First-principles data

## trigonal Hf$_2$WV$_2$Se$_{10}$ (No. 164)
PBEsol+SOC results
magnetic moment per atom: 0.14 μB per atom

## trigonal Zr$_2$PdMn$_3$Al$_2$ (No. 156)
hybrid DFT (HSE06) results
magnetic moment per atom: 1.28 μB per atom

## CoPtO4 (I41md), spins alternating (001) planes
DFT-PBEsol results
magnetic moment per atom: 0.00 μB per atom

## orthorhombic FePt$_2$Pd (No. 47)
rVV10 results
magnetic moment per atom: 0.96 μB per atom

## FeRu2 (I4/mmm)
DFT (r2SCAN) results
magnetic moment per atom: 0.00 μB per atom

## orthorhombic MnFe$_3$Co$_3$Pt (No. 25), (010) plane strained biaxially by +0.8%
DFT-PBEsol results
magnetic moment per atom: 1.94 μB per atom

## Ti3NbRu3Co (Amm2)
DFT-PBEsol results
magnetic moment per atom: 0.17 μB per atom

## rhombohedral TaWCo$_9$Cu (No. 160)
MS0 results
magnetic moment per atom: 0.82 μB per atom

## triclinic FeRh$_2$S$_4$ (No. 2)
hybrid DFT (HSE06) results
magnetic moment per atom: 0.00 μB per atom

## Hf2ZrMoSe8 (C2/m)
rev-vdW-DF2 results
magnetic moment per atom: 0.05 μB per atom

## monoclinic Fe$_2$Pt$_3$Ni$_2$ (No. 8), (010) plane strained biaxially by -1%
rMS-RPBEl results
magnetic moment per atom: 1.19 μB per atom

## monoclinic CoIr$_2$Si$_4$ (No. 12), in the unit cell of CoIr$_2$Ge$_4$
DFT-PBEsol results
magnetic moment per atom: 0.05 μB per atom

## PdNi (Cmcm), spins ferromagnetic
LAK results
magnetic moment per atom: 0.54 μB per atom

## tetragonal Ti$_6$Fe$_2$Co$_3$Ir (No. 107)
DFT-PBEsol results
magnetic moment per atom: 0.26 μB per atom

## Cs2MnF4 (I4/mmm)
N12 results
magnetic moment per atom: 0.71 μB per atom

## tetragonal Ru$_6$CoNi$_3$ (No. 99), in the unit cell of Fe$_6$CoNi$_3$
DFT-PBEsol results
magnetic moment per atom: 0.08 μB per atom